Calculations on the reaction Ge-O + H2 → Ge-H + H-O of one molecule with one Ge-O bond in GeO₂ in non-crystalline form (in the activated complex for reaction at Ge in 4-fold O coordination, cleaving a typical 1.75 Å bond to O that links 2 Ge at an angle of 132°) with r2SCAN+rVV10 (remark: a learned potential made the glass; reducing the cations instead may be far more favourable) yield a wavenumber of the imaginary mode with the remaining glass immobilised of 1247 1/cm, a Ge(attacked)–O(leaving) distance of 1.90 Å, a distance between the attacked Ge and the attacking H of the molecule of 1.82 Å, an interatomic distance between the reacting molecule's attacking H and the migrating H of 1.01 Å and a leaving O–transferred H separation of 1.24 Å.
Calculations on a surface Zr atom (bonded to 6 O, and to N of the adsorbate; 1.0 Å below the adsorbate-free surface's top heavy atom; one of 3 alike) beside the adsorbed product of the step Hf(NEtMe)4 → Hf(NEtMe)3* + NEtMe* on clean m-ZrO₂(1̄11) (areal coverage of 0.75 per square nanometer) with r2SCAN on r2SCAN+rVV10 geometries (remark: the product may have lower forms) yield an atoms-in-molecules (AIM) charge on Zr in the ground state of 2.60 e, a Bader charge on core-ionised Zr, counting the hole's positive charge of 2.63 e and an initial-state Zr 3d5/2 CLS range over like atoms (max − min) of 0.27 eV.
Calculations on an unsupported (110) nanosheet comprising 6 cationic layers of t-Hf₀.₅Zr₀.₅O₂ (P42/nmc) (indexed on a 3.6 × 3.6 × 5.2 Å cell, Hf and Zr in alternate planes, with 1 × (3 O replaced by 2 N) on each face per 26 Å² cell) with r2SCAN+rVV10 (remark: not checked against measurements; the film left that phase as it relaxed, and what it became depends on the search) yield a relative change in interlayer spacing from the bulk value for cation layers 1 and 2 (layer 1 at the face with the higher vacuum level) of -3.6 %, a relative change in interlayer spacing from the bulk value for cation layers 2 and 3 (layer 1 at the face with the higher vacuum level) of 3.2 %, a relative change in interlayer spacing from the bulk value for cation layers 3 and 4 (layer 1 at the face with the higher vacuum level) of 4.2 %, a relative change in interlayer spacing from the bulk value for cation layers 4 and 5 (layer 1 at the face with the higher vacuum level) of 3.3 % and a relative change in interlayer spacing from the bulk value for cation layers 5 and 6 (layer 1 at the face with the higher vacuum level) of -3.5 %.
Calculations on bis(ethylcyclopentadienyl)ruthenium adsorbed on a full inhibitor layer of CF3COOH (bound by CF3COOH + NH2* → C2O2F3* + NH3; 3.4 per nm²) on non-crystalline Si₃N₄ with 4.3 surface NH₂ and 4.3 surface NH per square nanometer (supercell area of 1.16 nm²) with transition-state theory on optB88-vdW//r2SCAN+rVV10 (remark: not checked against measurements; one patch of a glass that a learned potential made; the slab has a lower form; with estimated vibrations) yield an Arrhenius desorption activation energy of the intact molecule at 250 °C of 0.85 eV, a log10 k_des (k_des in s⁻¹) for desorption of the intact molecule at 150 °C of 8.1, a log10 k_des (k_des in s⁻¹) for desorption of the intact molecule at 250 °C of 10.1 and a log10 k_des (k_des in s⁻¹) for desorption of the intact molecule at 350 °C of 11.4.
Calculations on the elementary step NH₃(ads) + Br(ads) → NH₂(ads) + HBr(ads) on the Si-terminated (101̄2) surface of TaSi₂ with rev-vdW-DF2 (remark: this method missed its lab check) yield an activation barrier with respect to the separately adsorbed reactants of 1.40 eV.
With optB88-vdW//rev-vdW-DF2, we obtain for cleavage of chlorine from surface-bound Al(CH₃)Cl, with Al(CH₃) and Cl both staying adsorbed, on RuAl(100) terminated by aluminum (remark: the same calculation in rev-vdW-DF2 missed its lab check) an E_a from the adsorbed reactant of 0.55 eV.
Calculations on the etch step *RuO + *F → RuOF(g) (the Ru is an adatom, and takes F from the terrace) on Ru(0001) with 1.0×10¹⁴ cm⁻² F adsorbed on the terrace (cell area 1.01 nm²) with rev-vdW-DF2//r2SCAN+rVV10 (remark: not checked against measurements; a structure isn't fully relaxed) yield an E_rxn to the adsorbed product state of -0.34 eV and a ΔE_rxn with the product adsorbed in its lowest-energy form found of -0.56 eV.
Calculations on a near-interface hydrogen interstitial in a-HfO₂/ML-MoS₂ (4.3 Å into the amorphous HfO2 from interface 1, bonded to 1 Hf + 1 O at charge +1, bonded to 2 Hf at charge -1, Fermi level at the VBM of monolayer MoS2, against H2 molecules) with r2SCAN+rVV10 (remark: one site in one model; not checked against measurements) yield a defect formation energy in charge state +1 of -1.71 eV and a defect formation energy in charge state 0 of 2.45 eV.